Calculated properties

r2SCAN meta-GGA gives monoclinic Si5Ge3C2 (space group Cm, no. 8) a shortest Si–neighbor distance in the first coordination shell of 1.911 angstrom and a maximum first-shell Si–neighbour separation r_max of 2.352 angstrom.
r2SCAN meta-GGA predicts that monoclinic ZrTi3Si3Ge (space group Pm, no. 6) has a shortest Si–neighbor distance in the first coordination shell of 2.392 angstrom and a maximum first-shell Si–neighbour separation r_max of 2.918 angstrom.
DFT (PBEsol) predicts that monoclinic Cu2SiSe3 (space group P21/c, no. 14) has a shortest Si–neighbor distance in the first coordination shell of 2.256 angstrom and a maximum first-shell Si–neighbour separation r_max of 2.342 angstrom.